Calculated properties

## cubic RuCu3Al8 in #221, Fe_{Al} defect, substitution level 1/32
MACE-MPA-0 (machine-learned potential) results
substitution energy E_sub: 1.5 eV

## RhNi3Al4 in P4/mmm, Pd substituting for Rh, 1 in 4
HSE results
remark: doubtful: it includes the strain energy of another functional's geometry
substitution energy E_sub: 0.8 eV

## h-TiAl2, In_{Ti} defect, substitution level 1/12
HSE results
substitution energy E_sub: 2.8 eV

## cubic Ba2HfFeO6 in #225, Cl_{O} defect, substitution level 1/18
HSE results
remark: doubtful: it includes the strain energy of another functional's geometry
substitution energy E_sub: -0.4 eV

## gamma-Nb4N3 in #139, Mn_{Nb} defect (5-fold site), substitution level 1/20
r²SCAN+rVV10 results
substitution energy E_sub: 1.2 eV

## L10 NbIr, Ca_{Ir} defect, substitution level 1/16
GGA-PBEsol results
substitution energy E_sub: 3.4 eV

## Ti2C in I41/amd, O substituting for C, 1 in 8
MACE-MPA-0 (machine-learned potential) results
substitution energy E_sub: -3.1 eV

## tetragonal ordered Cs0.5Rb0.5H in #123, K_{Cs} defect, substitution level 1/8
LDA results
remark: doubtful: it includes the strain energy of another functional's geometry
substitution energy E_sub: 0.2 eV